Ti on the Hf sublattice at the (110) twin boundary of monoclinic HfO2, charge 0, one solute atom per 1.15 nm² | hybrid DFT (HSE06) (remark: not checked against measurements; the cut leaves faces that lie above the crystal's plain ones) | effect of solute on work of separation, per solute atom, Rice-Wang (positive = cohesion-enhancing, negative = embrittling), ground-state solute site on either fracture surface: -0.48 eV